Simulation summary

According to r2SCAN, a (100)-oriented NiCo$_{3}$ surface (space group No. 221) has a surface energy of 2.5 J/m².

At the r2SCAN level, the (001) surface of Nb3PdPt6Au2 (space group Cm) shows a surface energy of 1.1 J/m².

According to r²SCAN+rVV10, Nb$_{3}$TlO$_{8}$ (space group No. 12) has a density of 5.54 g/cm³, an energy above competing phases of 20 meV/atom and a cohesive energy of 6.47 eV/atom.

At the r²SCAN+rVV10 level, Zn$_{2}$HgMgSe$_{4}$ (space group No. 121) shows a formation energy of -0.8 eV per atom.

At the PBEsol level, Sm2IrAg (space group P21/m) (remark: 4f moments left out) shows a net magnetic moment of 0.0 μB per atom.

According to HSE06, BaSrTa2O7 (space group Immm) has a theoretical band gap of 3.8 eV.

According to r²SCAN+rVV10, CdIn30TcSe40S8 (space group P1) has a net magnetic moment of 0.0 μB per atom.

At the HSE06 level, SiSe (space group No. 63) shows a theoretical least direct gap of 0.61 eV.

According to r2SCAN, a neutral barium vacancy (V$_{Ba}$) in IrBaGe$_{3}$ (space group No. 129) has a change of the net moment by a vacancy of 0.00 μB.

According to r2SCAN, Pt$_{8}$NiTi$_{8}$Ge$_{8}$ (space group No. 216) has a volume of 17 Å³ per atom.

At the HSE06 level, Ta$_{3}$AuBi$_{12}$O$_{28}$ (space group No. 1) shows a theoretical band gap of 2.3 eV.

According to PBEsol+U+V, Al$_{2}$MnO$_{4}$ spinel (element: Mn) has a mean U by linear response of 6.84 eV, a mean V to the ligands by linear response of 1.10 eV and a d share of the valence-band top by PBEsol+U+V of 23 %.

According to r2SCAN, GaCr$_{4}$B$_{4}$ (space group No. 59) has a volume of 9 Å³ per atom.

At the r2SCAN level, Sc$_{2}$La$_{2}$Si$_{2}$B (space group No. 139) shows a volume of 24 Å³ per atom.

According to the study of a defect (r²SCAN, against HSE06's band edges), interstitial H in Ge5S6 (space group F-43m) has a defect's formation energy in mid-gap, under the growth that favours it of 0.80 eV.

According to r2SCAN, NaMg3Ga3Te8 (space group P-4) has a theoretical band gap of 1.9 eV.

At the r²SCAN+rVV10 level, Be$_{7}$P$_{3}$ON$_{9}$ (space group No. 25) shows a theoretical band gap of 3.4 eV.

At the vdW-DF-cx level, HgRbCs (space group No. 160) shows a volume of 64 Å³ per atom.

At the r2SCAN level, GaMn$_{5}$B$_{2}$ (space group No. 140) shows a largest atomic moment of 2.72 μB, a magnetisation of 1.39 T, a size of the spin polarisation at Fermi level of 6 % and a lead of parallel spins over the best other order of 37 meV per magnetic atom.

At the r²SCAN+rVV10 level, La4Ir3 (space group I-43d) shows a net magnetic moment of 0.0 μB per atom.

At the r²SCAN+rVV10 level, a neutral selenium vacancy (V$_{Se}$) in Sc$_{2}$Te$_{2}$Se (space group No. 15) shows a change of the net moment by a vacancy of 1.6 μB.

At the r²SCAN+rVV10 level, Al$_{2}$Mg$_{2}$Te$_{2}$Se$_{3}$ (space group No. 164) shows a density of 4.22 g/cm³, an energy above competing phases of 3 meV/atom and a cohesive energy of 3.73 eV/atom.

According to r²SCAN+U, β-NiC$_{2}$O$_{4}$ has a volume of 10 Å³ per atom.

According to r2SCAN, Ti$_{8}$C$_{7}$ (space group No. 225) has a density of 4.80 g/cm³, a cohesive energy of 7.01 eV/atom and a states at Fermi level of 0.113 per eV per atom.